Computed values

rev-vdW-DF2 predicts that the reaction SiCl3OC(CH3)(CHC(CH3)(O))* → acac* + SiCl3* on Si-terminated PtSi(011) (axes b < a < c) (acac: acetylacetonate) (remark: not checked against measurements; a lower, chelated state may have been missed) has a surface reaction energy ΔE, each adsorbate in its own cell of -0.10 eV. DFT-r2SCAN gives Zr substituting for Ag at the unstable stacking fault for 1/6[11$\bar{2}$] slip on (111) in Ag in Fm$\bar{3}$m (remark: not checked against measurements) a ΔE$_{seg}$ (site adjacent to the fault plane, nearest position, negative = segregation favored) of 0.003 eV, an E$_{seg}$ at the most stable site near the fault, negative for binding of 0.002 eV and a Δγ per 1% of sites (dilute random solution estimate) of 1.1 mJ/m². RPBE//r²SCAN+rVV10 gives the etch step (*Si)(*SiH)SiCl2 → the surface without it + SiCl2(g) (SiCl2 leaving; once the site has reacted with 1 HCl) on H-Si(110) surface with each top Si atom singly terminated (simulation box with 1.25 nm² in-plane area) (remark: not checked against measurements) a reaction energy (to the adsorbed products, before desorption) of 0.20 eV. HISS predicts that hydrogen interstitial close to the amorphous ZrO$_{2}$/amorphous Al$_{2}$O$_{3}$ interface (5.8 Å inside a-ZrO$_{2}$ from interface 2, coordinated by 1 O (q = +1) or 2 Zr (q = -1)) (remark: one site in one model; a metastable level in HSE06; the H stays a proton, with its electrons on the stack's own atoms; the same calculation in HSE06 missed its lab check) has a thermodynamic charge-state transition energy (0/-1) measured from the valence band top of amorphous ZrO$_{2}$ of 4.00 eV. rev-vdW-DF2 gives the reaction WH(Cp)* → WH* + (Cp)* on W(110) a tungsten-carbon distance in the activated complex (bond being broken) of 3.48 Å, an absolute value of the transition-state imaginary frequency, frozen slab of 132 cm⁻¹, a net QTAIM charge on the adsorbate in the transition state of -1.44 e and a change in forward activation energy on including zero-point energy of -0.12 eV. DFT-r2SCAN predicts that an O atom (neighbours Zn at 1.90 Å (which has 3 O), Zn at 1.95 Å (4 O), In at 2.08 Å (5 O); 2.34 Å from the defect) at interstitial H (charge 0; as H on metal; nearest metals Zn at 1.7 Å, Zn at 1.9 Å, In at 2.1 Å, In at 2.7 Å and Zn at 3.1 Å) in amorphous ternary oxide containing indium and zinc in a mole ratio of 1 to 3 (remark: a learned potential made the glass; the structure isn't a minimum in HSE06; this form is never the stable one in HSE06) has a s-channel spin population in the atom's projector augmented-wave sphere of 0.003 electrons and a p component of the local spin magnetization in the PAW sphere of 0.092 electrons. scalar-relativistic PBE0 gives an isolated neutral He–Ba atom pair (lowest electronic state found, relative to the separated-atom limit) (remark: not checked against measurements) an interaction energy at a separation of 0.8 Å of 70.00 eV, an interaction energy at a separation of 0.9 Å of 46.87 eV, an interaction energy at a separation of 1 Å of 32.42 eV, an interaction energy at a separation of 1.1 Å of 22.98 eV, an interaction energy at a separation of 1.2 Å of 16.52 eV and an interaction energy at a separation of 1.3 Å of 11.93 eV. DFT (LDA) predicts that rock-salt MgO with 2 Be for Mg in 16 formula units (one quasi-random cell, (001) film at -2% biaxial strain, space group P1, pseudocubic axes a ≤ b, single domain at 0 K and fixed strain) (remark: the same calculation in r2SCAN+rVV10 missed its lab check; r2SCAN+rVV10 misses the rise in permittivity seen in real (Be,Mg)O films) has an orientationally averaged static dielectric constant of 10.2, a zero-frequency dielectric constant for E ⊥ film plane of 11.4, a static κ along the a axis of 8.87, a b-axis static k value of 10.5 and a total (ionic + electronic) dielectric constant in the c direction of 11.4. PW6B95-D3(BJ)//ωB97X-D3(BJ) gives the reactant complex of the gas-phase ligand exchange Rh(CH2CHCHCH2)Cp + Al(CH3)3 → Rh(CH2CHCHCH2)(CH3) + Al(CH3)2Cp (singlet state) (remark: not checked against measurements) a H − H(separated reactants) at 298 K of -48.7 kJ mol⁻¹. HSE06-D3(BJ)//r²SCAN+rVV10 predicts that the reaction Ni(acac)2* → Ni vacancy + Ni(acac)2(g) at a top Ni atom (originally bonded to 5 F) on NiF2(110) (1.20 nm² cell) (remark: not checked against measurements; another spin state is close in energy; crowded by its periodic images) has a desorption energy of the volatile etch product of 3.64 eV. HSE06 ΔSCF on r²SCAN+rVV10 geometries predicts that a Si atom (in Cl2Si; bonded to 2 Cl, and to 2 N of the surface) of the adsorbed product of the step N-H* + N-SiCl3* → (N)2SiCl2* + HCl (earlier: SiCl4 binds at N-H and loses Cl as HCl) on β-Si$_{3}$N$_{4}$(0001) slab terminated by 6.0 NH$_{2}$ and 6.0 NH per square nanometer of surface (adsorbed at an areal density of 0.67/nm²) (remark: its lab check passed, but had no case like this; the product may have lower forms) has a Si 2p3/2 BE (vs. E$_{vac}$ of the adsorbate-free surface, one-point calibration to experiment) of 106.48 eV and a binding energy offset of the silicon 2p3/2 photoemission peak from the substrate's own peak of 1.80 eV. LDA on r²SCAN+rVV10 geometries gives a (001)-oriented SrIrO$_{3}$/P4mm-PbZr$_{0.5}$Ti$_{0.5}$O$_{3}$/SrIrO$_{3}$ heterostructure with SrO-terminated electrodes under short-circuit boundary conditions (17 cation planes thick, ending in (Zr,Ti)O2, ordered alloy, cubic perovskite SrIrO3 strained to fit the film, abrupt single-domain model) (remark: not checked against measurements; sensitive to spin; a band edge is near the Fermi level in r2SCAN+rVV10, so carriers may spill into the film) an E$_{z}$ in the film (+z along the out-of-plane polarization) of -5.7 MV/cm. harmonic transition-state theory on RPBE//rev-vdW-DF2 gives hfac* + CH$_{3}$CH$_{2}$OH* → Hhfac* + CH$_{3}$CH$_{2}$O* on Cu(111) (Hhfac: hexafluoroacetylacetone (enol), hfac: hexafluoroacetylacetonate) (remark: a lower minimum lies just before the saddle) a log10 of the forward reaction rate per site in s⁻¹ at unit coverages and 200 °C of 1.2, a log10 of the forward reaction rate per site in s⁻¹ at unit coverages and 300 °C of 2.9 and a log10 of the forward reaction rate per site in s⁻¹ at unit coverages and 400 °C of 4.1. rev-vdW-DF2 gives a NH overlayer on the Al-terminated (110) face of γ-TiAl (slab area 1.37 × 10⁻¹⁴ cm² per cell) a Φ(θ = 8.8 nm⁻²) of 2.85 eV. optB88-vdW//rev-vdW-DF2 predicts that the reaction Mo(N(CH3)2)* → Mo* + N(CH3)2* on Si-terminated hexagonal MoSi2(10-11) (remark: this method puts whole depositions too far uphill) has a surface reaction energy ΔE, each adsorbate in its own cell of 0.43 eV. scalar-relativistic r²SCAN gives an isolated neutral N–Hf atom pair (head-on approach along the lowest potential curve found, at the stated c.m. energy) (remark: not checked against measurements; lacks spin-orbit coupling, which matters here) an apsis of the collision at 1 eV of 1.330 Å, an apsis of the collision at 3 eV of 1.291 Å, an apsis of the collision at 10 eV of 1.195 Å, an apsis of the collision at 30 eV of 1.048 Å and an apsis of the collision at 100 eV of 0.847 Å. r²SCAN+rVV10 gives HfO$_{2}$, polar orthorhombic phase (Pca21) (film orientation (011), biaxial strain -1%, switching mode uniform, path via tetragonal) a transition-state cell volume normalised by the number of cation sites of 32.91 Å^3 and a calculated bandgap energy (at the transition state) of 5.26 eV. HISS + transition-state theory with a kT/h prefactor predicts that regular O atom near the a-Al$_{2}$O$_{3}$/a-In$_{3}$GaZn$_{2}$O$_{8}$ interface (4.2 Å into the amorphous In3GaZn2O8 from interface 2, total charge +1, reaction: O-H → H on another O, sought towards the channel's middle) (remark: one path at one site in one model; not checked against measurements) has a base-10 logarithm of the zero-point-corrected forward rate in s⁻¹ at 125 °C of 10.7 and a base-10 logarithm of the zero-point-corrected forward rate in s⁻¹ at 400 °C of 11.8. DFT-PBEsol gives Al diffusion along the coincidence interface of Cu(111) with Ta-terminated WC-type TaN(0001) (matched at 4:3 surface cells, rotated by 30°, TaN strained by -0.6% and -0.6%) (remark: the same calculation in r2SCAN missed its lab check; an idealized interface) a Q along [$\bar{1}$01] (formation + migration) of 1.25 eV and a Q along [1$\bar{2}$1] (formation + migration) of 1.25 eV. PBE0-D3(BJ) gives the gas-phase reaction Al(iPr-amd)(C2H5)2 → Al(iPr-amd) + CH3CH2CH2CH3 (iPr-amd: N,N'-diisopropylacetamidinate) (remark: not checked against measurements) an enthalpy change for the reaction at 298 K of 161.2 kJ mol⁻¹ and a ΔrS at 298 K, 1 bar of 169 J/(mol K). DFT-r2SCAN predicts that interstitial O in amorphous In-Ga-Zn oxide (In:Ga:Zn = 1:2:1) (charge -1, with O bonded to Ga at 1.98 Å, Zn at 2.04 Å, Ga at 2.06 Å) (remark: a learned potential made the glass; a lower form of another sort isn't counted) has a Bader charge on that O atom of -1.04 e. r²SCAN + T-matrix and Boltzmann transport predicts that the point defect $\mathrm{Sn_{C}}$ in 4H-SiC (4H polytype, C(h) site, q = +2, no phonon-carrier scattering, defect concentration 1×10²⁰ cm⁻³, directionally averaged) (remark: this method missed its lab check on dopants that give free carriers; rough, as its electronic state depends on the k-points) has a lattice thermal conductivity κ$_{L}$ at room temperature in the mass-only approximation for defect scattering of 157 W/mK. ωB97M-V/C-PCM//B3LYP-D4 gives the reaction of H$_{2}$O$_{2}$ with GeH$_{2}$(OH)(GeH$_{3}$) in water to give H$_{2}$O and GeH$_{2}$(OOH)(GeH$_{3}$) (solutes in molecular (undissociated) form, 1 M in pure water, implicit solvation only) (remark: checked against only a few measurements) a Δ$_{r}$G(25 °C) of 7.2 kJ mol⁻¹. RPBE ΔSCF on r²SCAN+rVV10 geometries predicts that an N atom (bonded to 2 C, and to Si of the surface) of intact adsorbed pyridine on bare CoSi2(111), ending in a Si-Co-Si trilayer (coverage 0.91 per nm²) (remark: not checked against measurements) has a core-level N 1s binding-energy shift (relative to N bonded to 2 C in gaseous pyridine, after adding the adsorbate-free surface's work function) of 0.21 eV.